{"formula": "Yb2Zn3Ge3 (100) surface", "sg": "#12", "case": "outermost layer YbZn, subsurface Zn", "xc": "r2SCAN", "outer atoms move out from slab middle (Zn) [Å]": -0.38, "outer atoms move out from slab middle (Yb) [Å]": 0.02}
{"formula": "K6Pb2O5 (101) surface", "sg": "#2", "case": "outermost layer KPbO, subsurface O", "xc": "r2SCAN", "outer atoms move out from slab middle (O) [Å]": -0.26, "outer atoms move out from slab middle (Pb) [Å]": -0.06, "outer atoms move out from slab middle (K) [Å]": 0.00}
{"formula": "Hf (10-10) surface", "sg": "#194", "case": "outermost layer half a layer of Hf, subsurface Hf", "xc": "r2SCAN", "outer atoms move out from slab middle (Hf) [Å]": -0.28}
{"formula": "NaGdO2", "sg": "I41/amd", "case": "(001) surface, ending in O over NaGd", "xc": "r2SCAN", "outer atoms move out from slab middle (O) [Å]": -0.15}
{"formula": "Ba2SiS4", "sg": "Pnma", "case": "(010) surface, ending in half a plane of S over Ba2SiS2", "xc": "r2SCAN+rVV10", "outer atoms move out from slab middle (S) [Å]": -0.08}
{"formula": "Ba3Ti2O7 (100) surface", "sg": "#139", "case": "outermost layer Ba3Ti2O7, subsurface Ba3Ti2O7", "xc": "r2SCAN", "outer atoms move out from slab middle (Ti) [Å]": -0.17, "outer atoms move out from slab middle (Ba) [Å]": -0.07}
{"formula": "HfPdGe (001) surface", "sg": "#11", "case": "outermost layer HfPdGe, subsurface Pd", "xc": "r2SCAN", "outer atoms move out from slab middle (Pd) [Å]": -0.03, "outer atoms move out from slab middle (Ge) [Å]": 0.21, "outer atoms move out from slab middle (Hf) [Å]": -0.20}
{"formula": "ErTiGe (101) surface", "sg": "#129", "case": "outermost layer half a layer of Ge, subsurface Ti", "xc": "r2SCAN", "outer atoms move out from slab middle (Ge) [Å]": -0.16}
{"formula": "SrV4O9 (100) surface", "sg": "#85", "case": "outermost layer O, subsurface VO", "xc": "r2SCAN+U", "outer atoms move out from slab middle (O) [Å]": 0.47}
{"formula": "SrSn4Te5 (105) surface", "sg": "#71", "case": "outermost layer SrSn4Te5, subsurface SrSn4Te5", "xc": "r2SCAN+rVV10", "outer atoms move out from slab middle (Te) [Å]": 0.00, "outer atoms move out from slab middle (Sn) [Å]": -0.16, "outer atoms move out from slab middle (Sr) [Å]": 0.01}
{"formula": "ZrCu5", "sg": "F-43m", "case": "(110) surface, ending in half a plane of Cu over ZrCu3", "xc": "r2SCAN", "outer atoms move out from slab middle (Cu) [Å]": -0.09}
{"formula": "C16H12NiO12 (1-11) surface", "sg": "#2", "case": "outermost layer H2O (out of H2O2), subsurface half a layer of H, O (out of H2O2) and H2O", "xc": "r2SCAN+rVV10", "outer atoms move out from slab middle (H) [Å]": -0.13, "outer atoms move out from slab middle (O) [Å]": -0.11}
{"formula": "AgNi(SO4)2 (10-14) surface", "sg": "#148", "case": "outermost layer O, subsurface O and O", "xc": "r2SCAN", "outer atoms move out from slab middle (O) [Å]": -0.27}
{"formula": "C5H10N7NaO2 (011) surface", "sg": "#2", "case": "outermost layer H (out of NaC3H2N), subsurface H (out of CH2), H (out of HN), CO (out of CNO), N, H, N (out of CNO), N (out of HN), CH (out of CH2), NaC3HN (out of NaC3H2N) and HN", "xc": "r2SCAN+rVV10", "outer atoms move out from slab middle (H) [Å]": -0.17}
{"formula": "Ti2In2N (10-11) surface", "sg": "#166", "case": "outermost layer half a layer of N, subsurface Ti", "xc": "r2SCAN", "outer atoms move out from slab middle (N) [Å]": -0.37}
{"formula": "inverse spinel CuGa2O4 (100) surface", "sg": "#74", "case": "outermost layer half a layer of CuO2, subsurface Ga2O2", "xc": "r2SCAN", "outer atoms move out from slab middle (Cu) [Å]": -0.36}